- Zn3NiSc (space group #221): r2SCAN interband part of Im ε(ω) at a photon energy of 0.5 eV 124, interband part of Im ε(ω) at a photon energy of 0.75 eV 51, interband part of Im ε(ω) at a photon energy of 1 eV 42, interband part of Im ε(ω) at a photon energy of 1.25 eV 38, interband part of Im ε(ω) at a photon energy of 1.5 eV 24, interband part of Im ε(ω) at a photon energy of 2 eV 13
- CrMoP (space group #62): r2SCAN density of states at the Fermi level 0.68 per eV per atom
- Ti2Rh (space group Cmcm): r2SCAN Ti 3d projected DOS at the Fermi level (states/eV per Ti atom) 0.81, Rh 4d projected DOS at the Fermi level (states/eV per Rh atom) 0.35
- Al2Pd2Ba (space group #139): r2SCAN interband part of Im ε(ω) at a photon energy of 3 eV 4.0, interband part of Im ε(ω) at a photon energy of 5 eV 3.7